First-principles data

compound & space group & theory & bulk modulus [GPa] \\
\hline
In2YN3 & Cmcm, No. 63 & PET-MAD-S 1.6 (machine-learned potential) & 139 \\
K2Rb3CsBr6 & Cmmm, No. 65 & DFT-PBE & 14 \\